DFT results

1. dehydrated a-SiO₂ (strained, exposed Si sites, 1.4 free OH nm⁻²), surface Si atom (bonded to 3 O, and to N of the adsorbate; 1.4 Å below the adsorbate-free surface's top heavy atom) beside reacted ZrCp(NMe2)3 (split into C9H17N2Zr (on O) and C2H6N (on Si)), coverage 0.69 × 10¹⁴ cm⁻²: r2SCAN+rVV10 (remark: one small patch, and a learned potential made the glass; the surface is metastable, as it has a lower form; other products may be lower) d_min(Si–O) 1.62 Å, longest Si–O bond 1.65 Å, interatomic distance of the Si-N bond (substrate to adsorbate) 1.69 Å